DFT results

Calculations on CoNb3S6 (P6322) with r²SCAN+rVV10 yield a density of states within about 0.4 eV of the Fermi level of 0.417 states/eV per atom.
With r²SCAN+rVV10, we obtain for a neutral silicon interstitial (Si_i) in tetragonal CaPt4Si2 (P42/mnm) (28-atom supercell) a density of states within about 0.4 eV of the Fermi level of 0.335 states/eV per atom.
Calculations on monoclinic La2Ir2Pt4Zn (C2/m) with DFT (PBEsol) yield a density of states within about 0.4 eV of the Fermi level of 0.783 states/eV per atom and an energy of mixing from La2Pt6Zn and La2Ir6Zn in the P-3m1 structure of 58.12 meV/atom.
With hybrid DFT (HSE06), we obtain for monoclinic NbAu5 (P2/m) a density of states within about 0.4 eV of the Fermi level of 0.559 states/eV per atom.
With DFT (PBEsol), we obtain for a neutral platinum vacancy defect (v_Pt) (site 2 of 3) in orthorhombic Pt5PdZn2 (Pbam) (32-atom supercell) a density of states within about 0.4 eV of the Fermi level of 0.793 states/eV per atom.
Calculations on copper incorporated on the rhodium sublattice (Cu_Rh) in orthorhombic ZrRhAs (Pnma) (with 12.5% copper) with DFT (LDA) yield a density of states within about 0.4 eV of the Fermi level of 0.410 states/eV per atom.
Calculations on monoclinic Ge6Si5C (Pm) with DFT (LDA) yield a density of states within about 0.4 eV of the Fermi level of 0.077 states/eV per atom.
With MS2, we obtain for Sr2Zn2HgAl (P-6m2) a density of states within about 0.4 eV of the Fermi level of 0.613 states/eV per atom.
Calculations on Ca substituting for Mg in MgSc3Ni2 (P4/mmm) (11.1% Ca) with SCAN+rVV10 yield a density of states within about 0.4 eV of the Fermi level of 0.703 states/eV per atom.
Calculations on tetragonal Cu3AlS4 (I-42m) with HSEsol yield a density of states within about 0.4 eV of the Fermi level of 0.499 states/eV per atom.
Calculations on a neutral Zn vacancy (next to 2 Mo and 8 Zn) in Mo2Zn9Al3 (P-3m1) (42-atom cell) with hybrid DFT (HSE06) yield a density of states within about 0.4 eV of the Fermi level of 0.182 states/eV per atom.
Calculations on Sc substituting for Ir in IrGe4 (P3121) (16.7% Sc) with HSEsol yield a density of states within about 0.4 eV of the Fermi level of 0.240 states/eV per atom.
With DFT (r2SCAN), we obtain for molybdenum incorporated on the vanadium sublattice (Mo_V) in hexagonal Nb2V3Rh (P63/mmc) (with 5.56% molybdenum) a density of states within about 0.4 eV of the Fermi level of 0.992 states/eV per atom.
With DFT (r2SCAN), we obtain for tetragonal Mg3Pd12Ag (P4/mmm) a density of states within about 0.4 eV of the Fermi level of 0.820 states/eV per atom.
Calculations on a neutral Y-on-Bi antisite (site 2 of 4) in Y4Rh3Bi8 (P-4m2) (30-atom cell) with DFT (r2SCAN) (remark: doubtful) yield a density of states within about 0.4 eV of the Fermi level of 0.653 states/eV per atom.
With HSE03, we obtain for fluorine incorporated on the oxygen sublattice (F_O) in rhombohedral La3BiO (R-3m) (sublattice concentration 1/7) a density of states within about 0.4 eV of the Fermi level of 0.939 states/eV per atom.
With DFT (LDA), we obtain for RuPt8 (I4/mmm) a density of states within about 0.4 eV of the Fermi level of 1.545 states/eV per atom.
With DFT (PBEsol), we obtain for silicon incorporated on the phosphorus sublattice (Si_P) (site 3 of 3) in monoclinic Ga6Al2N5P3 (Cm) (sublattice concentration 1/6) a density of states within about 0.4 eV of the Fermi level of 0.073 states/eV per atom.
Calculations on neutral antisite manganese on the zirconium sublattice (Mn_Zr) (site 1 of 2) in rhombohedral Zr2TiMnS6 (R3) (30-atom supercell) with DFT (r2SCAN) (remark: doubtful) yield a density of states within about 0.4 eV of the Fermi level of 0.313 states/eV per atom, a spin polarisation near the Fermi level of -42.14 %, a net spin moment of the cell of 15.99 μB and a largest spin moment on one atom of 4.195 μB.
Calculations on a neutral indium vacancy defect (v_In) in monoclinic Ba2InTe4 (P21/m) (28-atom supercell) with r²SCAN+D4 (remark: doubtful: the cells may differ in a second way, such as a distortion that only some of them made, so their differences needn't come from the stated change) yield a density of states within about 0.4 eV of the Fermi level of 0.535 states/eV per atom.
With DFT (PBEsol), we obtain for tetragonal Ag3CuIn8 (P422) a density of states within about 0.4 eV of the Fermi level of 0.371 states/eV per atom.
With DFT (PBEsol), we obtain for nitrogen incorporated on the oxygen sublattice (N_O) (site 4 of 4) in tetragonal Ba3TaSn2O9 (P4/mmm) (sublattice concentration 1/18) a density of states within about 0.4 eV of the Fermi level of 0.044 states/eV per atom.
With hybrid DFT (HSE06), we obtain for a substitutional lead dopant (Pb_In) (8-fold site) in hexagonal In (P63/m) (sublattice concentration 1/24) (remark: doubtful: the cells may differ in a second way, such as a distortion that only some of them made, so their differences needn't come from the stated change) a density of states within about 0.4 eV of the Fermi level of 0.400 states/eV per atom.
With r²SCAN+D3(BJ), we obtain for a sheet of PdSnSe3 (remark: doubtful: the average over energy may be far from the value at the Fermi level itself, and can even change the other way) a density of states within about 0.4 eV of the Fermi level of 0.425 states/eV per atom.